Simulation summary

PET-OMAD-S+D3(BJ) (machine-learned potential) run on orthorhombic ordered CdS0.75Se0.25 (No. 38) finished: cell volume per atom = 25 Å³ per atom
LDA run on hexagonal LaZnSi (No. 187), +1% biaxial strain in the (0001) plane finished: cell volume per atom = 22 Å³ per atom